Calculated properties

1. γ-sodium aluminate(0 0 1) surface: r²SCAN+rVV10 surface energy σ 1.76 J m-2
2. TaVS6 (P-1): DFT (r2SCAN) shear modulus 21 GPa, Young's modulus 53 GPa
3. CdSn2As2 (F222): r²SCAN+rVV10 magnetic moment 0.00 Bohr magnetons per atom
4. Hf2Se3(0 1 3) surface (Fddd): DFT (r2SCAN) workfunction 3.75 eV
5. MnFeGe2 (P4/mmm): DFT (r2SCAN) maximum magnetic moment on an individual atom 3.86 μ_B, magnetisation μ0M 0.00 T, absolute spin polarisation at the Fermi level 0.00 %
6. Bi4Fe2O9 (P-421c): r²SCAN+U magnetic moment 0.00 Bohr magnetons per atom
7. Tc3Sn (Pmmn), no spin: DFT (r2SCAN) calculated E_gap 0.00 eV
8. Sc2O3 (R-3c), no spin: r²SCAN+rVV10 calculated E_gap 4.76 eV [expt.: Sc2O3 (cubic, Ia-3): band gap = 6.0 eV]
9. HfZrSnO6 (P21/c), no spin: r²SCAN+rVV10 average volume per atom 11.7 Å3/atom
10. ordered K0.5Li0.5O (Cmme): r²SCANh calculated E_gap 4.99 eV
11. GaSi2Sb (P-42_1m): r²SCAN+rVV10 average volume per atom 23.9 Å3/atom
12. CoPtGa2O6 (C2/c): r²SCAN+U average volume per atom 11.1 Å3/atom